First-principles data

r2SCAN run on amorphous InGaZnO4 (cooled at 3 K/ps), Zn atom (with a share of the trapped electrons; neighbours O at 2.07, 2.12 and 2.16 Å; nearest metal Ga at 2.61 Å; 1.68 Å from the defect) at an O vacancy holding one H (charge -1; as H on metal; the missing O was bonded to 2 Ga and 1 Zn; nearest metals Ga at 1.6 Å, Zn at 1.7 Å, Ga at 2.1 Å, Ga at 3.1 Å and Zn at 3.5 Å) (remark: a learned potential made the glass; it may ionize in a larger cell; metals trap two of the electrons, and in HSE06 such forms are almost never as stable as charge +1) finished: gain of s electrons in the atom's sphere (relative to the same atom without the defect) = 0.05
r2SCAN run on a-InZnO (In:Zn = 1:2), In atom (with a share of the trapped electrons; neighbours O at 2.15, 2.21, 2.24 and 2.62 Å; nearest metal Zn at 2.62 Å; 3.01 Å from the defect) at interstitial H (charge -1; as a hydroxyl; nearest metals Zn at 2.3 Å, Zn at 2.6 Å, Zn at 2.6 Å, Zn at 2.6 Å and Zn at 2.7 Å) (remark: a learned potential made the glass; it may ionize in a larger cell; metals trap two of the electrons, and in HSE06 such forms are almost never as stable as charge +1) finished: gain of s electrons in the atom's sphere (relative to the same atom without the defect) = 0.17